reaction Ru(tmm)* + O* → Ru* + CH2C(CH2)CH2O* on Ru(0001), tmm: trimethylenemethane / harmonic transition-state theory on optB88-vdW//rev-vdW-DF2 (remark: the same calculation in rev-vdW-DF2 missed its lab check on barriers; the saddle is only one stage's, and another may be higher; a much lower path may exist; DFT didn't follow the whole path) / log10 of the forward rate constant in site⁻¹ s⁻¹ at 200 °C and unit coverages -7.5 / log10 of the forward rate constant in site⁻¹ s⁻¹ at 300 °C and unit coverages -3.9 / log10 of the forward rate constant in site⁻¹ s⁻¹ at 400 °C and unit coverages -1.3 / base-10 logarithm of the per-site reverse rate constant in s⁻¹ at 300 °C and unit coverages 4.4
reaction Mo(N(CH3)2)2* + O* → Mo(CH3NCH2)(N(CH3)2)* + OH* on Mo(110) / harmonic transition-state theory on rev-vdW-DF2 (remark: this method missed its lab check on barriers) / log10 of the forward rate constant in site⁻¹ s⁻¹ at 200 °C and unit coverages -2.2 / log10 of the forward rate constant in site⁻¹ s⁻¹ at 300 °C and unit coverages 0.4 / log10 of the forward rate constant in site⁻¹ s⁻¹ at 400 °C and unit coverages 2.2 / base-10 logarithm of the per-site reverse rate constant in s⁻¹ at 300 °C and unit coverages 3.3